When In2AlTe4 (space group I-42m) is calculated with DFT (r2SCAN) (remark: doubtful: it relaxed to a cell whose proportions differ from the given one's by over 8%), the electronic density of states near the Fermi level (within about 0.2 eV) is 0.364 states/eV per atom, the C11 is 40.36 GPa, the C12 is 16.04 GPa, the C13 is 16.84 GPa, the C33 is 15.87 GPa and the C44 is 14.74 GPa.
We ran hybrid DFT (HSE06) on PtGe2 (space group Fm-3m) and found that its electronic density of states near the Fermi level (within about 0.2 eV) is 0.335 states/eV per atom and its average band velocity magnitude at E_F is 8.600 10⁵ m/s.